Simulation summary

the study of a defect (r2SCAN, against HSE06's band edges) gives an interstitial gallium atom in Cd2Ge2AsP3 in No. 5 a formation energy of the defect with the Fermi level at mid-gap, under growth conditions that favour it of 3.12 eV and a formation energy of the interstitial with the Fermi level at midgap, referenced to the pure element of 2.34 eV. the study of a defect (r2SCAN+rVV10, against HSE06's band edges) predicts that a boron-for-carbon substitution in LiHC2O2 in No. 2 has a formation energy of the defect with the Fermi level at mid-gap, under growth conditions that favour it of 2.51 eV. r2SCAN gives the titanium aluminum carbide Ti6AlC4 in No. 51 a density ρ of 4.42 g/cm^3, an E_hull (compound itself excluded from the hull) of 24 meV/atom, a cohesive energy (E_coh) of 6.52 eV atom⁻¹ and a D(EF) of 0.38 per eV per atom. HSE06 gives Ti3GeO8 in No. 10 a calculated energy gap of 3.19 eV.